tetragonal ZrPt5Al (space group P4/mmm, #123) was studied in r2SCAN with the RPA's correction, where its mean energy of a set of vacancies with the RPA's correction equals 1.96 eV.
Within DFT-r2SCAN, ReOsB3 (space group Pnnm) is found to have a volume of 10 Å³ per atom.
Within DFT-r2SCAN, CsPd2As2 (space group C2/m) is found to have a density of 6.16 g/cm³, an energy above competing phases of -56 meV/atom, a cohesive energy of 3.49 eV/atom and a states at Fermi level of 0.28 per eV per atom.
Within DFT-r2SCAN, the (010) surface of orthorhombic ordered In0.75Al0.25As (space group Amm2, #38) is found to have a surface energy of 0.8 J/m².
Within r2SCAN+U, monoclinic AlWO4 (space group P2_1/c, #14) is found to have a calculated band gap of 2.0 eV.
Within DFT-r2SCAN, the (011) surface of Ba7Sr6Hg(O2)14 (space group P-1) (remark: may be polar) is found to have a surface energy of 0.6 J/m².
Within DFT-r2SCAN, SrGa2O4 (space group Fd-3m) is found to have a density of 5.50 g/cm³ and a cohesive energy of 4.92 eV/atom.
orthorhombic ZrSn3O8 (space group Cmmm, #65) was studied in DFT-r2SCAN, where its magnetic moment equals 0.0 μB per atom.